- Zn3TlPAs2 (P-6m2): PET-OMAD-S (machine-learned potential) V/N 21.1 A^3/atom
- Ba₂P (R3̄m, no. 166): DFT-LDA density of states within about 0.2 eV of the Fermi energy 0.668 states/eV per atom, Fermi-surface average of v_F 2.885 10⁵ m/s, polycrystalline shear modulus in the Voigt-Reuss-Hill approximation 4.68 GPa, Young's modulus E in the Hill approximation 13.09 GPa, elastic constant C11 35.34 GPa, elastic constant C12 17.95 GPa
- PbSb2O6-type CaSb₂O₆ (P3̄1m, no. 162), uniaxially strained by +1.5% along [11̄00]: DFT (PBEsol) (remark: without LO-TO splitting) maximum zone-center phonon frequency (no LO-TO splitting) 646 1/cm
- Cs₂Rb₂NBr (Pm, no. 6), in the unit cell of Cs₂Rb₂NCl: DFT-LDA theoretical band gap 0.00 eV